As1 Nb2 P3 in Cm by LDA (remark: doubtful: it includes the strain energy of another functional's geometry) -> mixing energy relative to NbAs₂ and NbP₂ in the C2/m structure 10.62 meV per atom